Calculations on trigonal Nd2CaNS2 (space group P-3m1, trigonal) with r²SCAN (remark: 4f moments left out) yield a net magnetic moment of 0.0 μB per atom.
With r²SCAN, we obtain for trigonal NiCrSb2 (space group P-3m1, trigonal) a net magnetic moment of 0.0 μB per atom.
Calculations on BiCuOSe (space group P4/nmm) with r²SCAN yield a net magnetic moment of 0.0 μB per atom.
Calculations on rhombohedral Ga2Zn2O5 (space group R3m, rhombohedral) with r²SCAN yield a net magnetic moment of 0.0 μB per atom.
With PBEsol, we obtain for tetragonal Y5GeS4 (space group I4/m, tetragonal) a net magnetic moment of 0.0 μB per atom.
With r²SCAN, we obtain for tetragonal PtNiS2 (space group I4_122, tetragonal) a net magnetic moment of 0.0 μB per atom.
Calculations on rhombohedral zirconium diselenide (ZrSe2) (space group R-3m, rhombohedral) with rev-vdW-DF2 yield a net magnetic moment of 0.0 μB per atom.
With r²SCAN, we obtain for cubic HfCoTe (space group F-43m, cubic) a net magnetic moment of 0.0 μB per atom.
Calculations on CaY3Te3I2 (space group P3m1) with r²SCAN+rVV10 yield a net magnetic moment of 0.0 μB per atom.
With r²SCAN, we obtain for tetragonal ZnCdSb3As (space group P4_1, tetragonal) a net magnetic moment of 0.0 μB per atom.
With HSE06, we obtain for rhombohedral SnCd3Cu9Bi3S13 (space group R3, rhombohedral) a net magnetic moment of 0.0 μB per atom.
Calculations on monoclinic MoCa2O5 (space group C2, monoclinic) with HSE06 yield a net magnetic moment of 0.0 μB per atom.